{"formula": "Ru(0001) surface with a 1/4 ML p(2×2) oxygen adlayer in hcp hollow sites", "case": "C atom (in C10H9Ru; bonded to H, 2 C and Ru; one of 8 alike) of the adsorbed product of the step RuCp2 → C10H9Ru* + H* (RuCp2 dissociates at a C-H bond of a ring), coverage 0.99 per nm²", "xc": "r2SCAN ΔSCF on r2SCAN+rVV10 geometries", "remark": "not checked against measurements; the product may have lower forms", "initial-state part of the C 1s shift (relative to C bonded to H, 2 C and Ru in gaseous RuCp2, after adding the adsorbate-free surface's work function) [eV]": 1.44}